First-principles data

compound & case & functional & remark & result \\
\hline
α-cristobalite SiO2(101) with a single-silanol surface concentration of 4.9 × 10¹⁴ cm⁻² & reaction O-H* + O-Mg(C5H5)* → (O)2Mg* + CpH (later ligand exchange; following O-H* + MgCp2 → O-Mg(C5H5)* + CpH; the grafted Mg is bonded to one O and one OH of the surface), periodic cell with a 1.63 nm² cross section & r2SCAN+rVV10 & this method missed its lab check on barriers; a lower path may exist; may be largely strain & activation barrier 0.29 eV; reverse barrier (from the adsorbed products) 0.40 eV; overall barrier (largest rise from any state to a later one, desorption included) 0.94 eV \\
β-Si3N4(0001) with 6.0 NH2 and 6.0 NH per nm² & reaction Al-N-H* + AlCl3 → Al-N-AlCl2* + HCl (next cycle's ligand exchange; following N-H* + AlMe3 → N-AlMe2* + CH4 and then N-AlMe2* + NH3 → N-AlMe(NH2)* + CH4 and then N-AlMe(NH2)* + NH3 → N-Al(NH2)2* + CH4; the grafted Al is bonded to one N and two NH2 of the surface), 1.50 nm² cell & r2SCAN+rVV10 & this method missed its lab check on barriers & activation barrier (from the adsorbed state) 0.91 eV; transition-state energy (relative to the separated reactants) -1.88 eV; reverse barrier (from an intermediate) 0.18 eV; overall barrier (largest rise from any state to a later one, desorption included) 1.79 eV \\
Ge(001) 2×1 surface without co-adsorbates & reaction SnH2* → SnH* + H* (decomposition of an adsorbed fragment; the group's H moves to a surface Ge atom that is bonded to its site) bridging neighbouring atoms of two dimers in one row (Ge and Ge), 2.56 nm² slab cell & HSE06-D3(BJ)//r2SCAN+rVV10 & r2SCAN+rVV10 missed its lab check on barriers; a state with two lone dangling bonds may have a lower, spin-polarized form; the surface rearranged as it relaxed & activation barrier 0.69 eV; reverse barrier 1.56 eV \\
(111)-oriented silicon in which every top surface atom carries one H atom & etch step (*Si)GeCl3 + HF(g) + H2O(g) → *SiH + GeCl3F(g) + H2O(g) (HF breaking the last Ge-Si back bond, with H2O as the proton's relay), periodic slab with a lateral area of 1.15 nm² & rev-vdW-DF2//r2SCAN+rVV10 & r2SCAN+rVV10 missed its lab check on barriers & activation barrier (from the adsorbed state) 2.56 eV; transition-state energy (relative to the separated reactants) 1.76 eV; reverse barrier (from the adsorbed products) 1.80 eV \\